Calculated properties

[r2SCAN] SiC (silicon carbide) [F4̄3m], substitutional Fe on the Si site at the Si core of a Lomer dislocation, Burgers vector 1/2⟨110⟩, line along ⟨110⟩, glide plane (001), core structure: 5/7 ring, one defect per 12.3 Å of line (remark: this method missed its lab check in Si; the crystal between the cell's cores is strongly sheared): segregation energy to the dislocation for charge state -1, sign chosen so that positive means attraction = 1.01 eV, segregation energy to the dislocation for charge state +1, sign chosen so that positive means attraction = 0.84 eV, segregation energy to the dislocation for charge state 0, sign chosen so that positive means attraction = 1.09 eV